1. gaseous c-C3F6, name: hexafluorocyclopropane: binary-encounter-Bethe (BEB) theory on Hartree-Fock orbitals with an ωB97M-V threshold (remark: not checked against measurements) electron ionization (EI) cross-section peak energy 122 eV
2. α-cristobalite SiO2(101) with 4.9 single silanols per nm², O atom (in C4H11O2Si; bonded to H and Si; accepting an H bond from O, donating an H bond to O) of the adsorbed product of the step O-Si(nPr)(OMe)2* + H2O → O-Si(nPr)(OH)(OMe)* + MeOH (earlier: Si(nPr)(OMe)3 binds at O-H and loses OMe as MeOH), coverage 0.61 per nm²: r2SCAN ΔSCF on r2SCAN+rVV10 geometries (remark: its lab check passed, but had no case like this; the product may have lower forms) O 1s binding energy (referenced to the vacuum level of the adsorbate-free surface, calibrated to one measured line) 538.33 eV, ΔBE(O 1s) vs. the substrate peak 0.35 eV, O 1s initial-state shift vs. the substrate line -0.02 eV, final-state term of ΔE_B(O 1s) relative to the substrate peak 0.37 eV
3. (11-24) twin boundary of WC-structured TaN: DFT (PBEsol) (remark: not checked against measurements) separation work 4.18 J m-2
4. bare, unpassivated (001) surface of the C54 polymorph of TiSi2, Si atom (bonded to H and 3 C) of intact adsorbed SiHMe3, surface coverage 0.64 nm⁻²: r2SCAN ΔSCF on r2SCAN+rVV10 geometries (remark: its lab check passed, but had no case like this; the thin slab distorts; the surface is metastable, as it has a lower form; at best metastable, as a reacted form is lower) BE(Si 2p3/2) relative to the Fermi edge with single-line experimental calibration 101.31 eV, ΔBE(Si 2p3/2) vs. the substrate peak 2.34 eV, Si 2p3/2 initial-state shift vs. the substrate line 0.67 eV, final-state term of ΔE_B(Si 2p3/2) relative to the substrate peak 1.67 eV
5. amorphous indium zinc oxide with an atomic In:Zn ratio of 1:1, Zn atom (bonded to 3 O; to 4 O without the defect; 2.47 Å from the defect) at an O vacancy (charge +2; the missing O was bonded to 1 In and 3 Zn; nearest metals Zn at 2.0 Å, Zn at 2.2 Å, Zn at 2.5 Å, In at 2.6 Å and Zn at 3.4 Å): LAK on r2SCAN geometries (remark: such values missed their lab check; a learned potential made the glass) C_Q(⁶⁷Zn) 49.5 MHz
6. clean Ru(0001), HfI4 adsorbed on a full inhibitor layer of trimethoxy(propyl)silane (bound by Si(nPr)(OMe)3 → SiC6H15O3* + ½ H2; 1.9 per nm²), 1.57 nm² supercell: r2SCAN+rVV10 (remark: not checked against measurements) energy change on adsorption of the intact molecule (negative if bound) -0.68 eV
7. Si(100)-(2×1) passivated with one H per dimer atom (two per dimer), etch step (*Si)2(*SiH)SiH + CF2(g) → (*Si)(*SiH)SiH-CF2-*Si (CF2 inserting into the Si-Si back bond), 1.18 nm² surface cell: transition-state theory on ωB97M-V//r2SCAN+rVV10 (remark: r2SCAN+rVV10 missed its lab check on barriers) log10 of the rate of passing over the activation barrier in s⁻¹ per available site, gas reactant at 1 Torr, 25 °C -8.3, log10 of the rate of passing over the activation barrier in s⁻¹ per available site, gas reactant at 1 Torr, 250 °C -4.3, log10 of the rate of passing over the activation barrier in s⁻¹ per available site, gas reactant at 1 Torr, 600 °C -2.0, log10(k/s⁻¹) from the adsorbed state at 25 °C -1.3, log10(k/s⁻¹) from the adsorbed state at 250 °C 3.8
8. outward H diffusion at IrSi(011) (Si-terminated), axes b < a < c, 1.3 H atoms/nm², from its most stable site up to 2.15 Å deep to that on the surface: rev-vdW-DF2 (remark: not checked against measurements) overall activation barrier E_a (not ZPE-corrected) 0.28 eV, ΔZPE‡ 0.05 eV, pre-exponential factor at 300 °C 6.9e+12 s⁻¹
9. cubic Y2O3 (Ia-3), S on O's site, in the growth that favours it most, with chemical potentials relative to the elements of -4.68 eV for S and -6.46 eV for O: r2SCAN with HSE06 band edges (remark: an unsure finite-size correction; not checked against measurements) defect formation energy ΔH_D,q (q = +6, E_F = E_V) -4.80 eV, defect formation energy ΔH_D,q (q = +5, E_F = E_V) -3.13 eV, defect formation energy ΔH_D,q (q = +4, E_F = E_V) -3.06 eV, defect formation energy ΔH_D,q (q = +3, E_F = E_V) -1.47 eV
10. SiN(CH3)2_ad → N(CH3)2_ad + Si_ad on Si-terminated Mo3Si (110): RPBE//rev-vdW-DF2 (remark: not checked against measurements) reaction energy with each species adsorbed separately -0.01 eV
11. reaction cyclo[CH(SiI3)CHCHCHCH]* → cyclo[CH(SiI2)CHCHCHCH]* + I* on Si-terminated CoSi2(111): r2SCAN+rVV10//rev-vdW-DF2 (remark: not checked against measurements) reaction energy with each species adsorbed separately -1.48 eV
12. gas-phase reaction SiH3(StBu) → SiH3(SH) + Me2C=CH2: transition-state theory on CCSD(T)//PBE0-D3(BJ) (remark: not checked against measurements) log10 of the high-pressure-limit rate constant in s⁻¹ at 200 °C -11.9, log10 of the high-pressure-limit rate constant in s⁻¹ at 300 °C -7.3, log10 of the high-pressure-limit rate constant in s⁻¹ at 400 °C -4.2